* MgCAg3 (space group Pm-3m): GGA-PBE average volume per atom 16 A^3/atom
* ZnCd2Te3 (space group I-4m2): GGA-PBE average volume per atom 34 A^3/atom
* WTi3O8 (space group C2/m): r2SCAN meta-GGA average volume per atom 11 A^3/atom
* Hf5CN4 (space group R-3m), (0001) in-plane biaxial strain of +3%: PET-OMAD-S (machine-learned potential) average volume per atom 12 A^3/atom